Calculated properties

| crystal | system | functional | remark | ¹¹⁵In quadrupolar coupling constant C_Q [MHz] | quadrupolar asymmetry parameter η_Q |
|---|---|---|---|---|---|
| a-InGaZnO4 obtained at a quenching rate of 3 K ps⁻¹ | In atom (neighbours O at 2.08, 2.22, 2.29, 2.38 and 2.39 Å; H at 1.79 Å; nearest metal Ga at 3.02 Å; 1.79 Å from the defect) at interstitial H (charge -1; as H on metal; nearest metals In at 1.8 Å, Ga at 2.1 Å, Ga at 2.6 Å, Ga at 2.8 Å and Ga at 2.8 Å) | r2SCAN | such values missed their lab check, which had only other elements; a learned potential made the glass; usually not the lowest form at this charge; includes a lasting rearrangement of the glass | -394 | 0.45 |